Formula  Symmetry  Functional  Shear modulus [GPa]  Young's modulus [GPa]
copper magnesium tin telluride Cu2MgSnTe4  I-4, no. 82  r2SCAN+rVV10  20  52